{"compound": "FeCoAs2O8", "space_group": "C2, #5", "method": "DFT (r2SCAN)", "highest spin magnetic moment among all atomic sites [Bohr magnetons]": 4.100}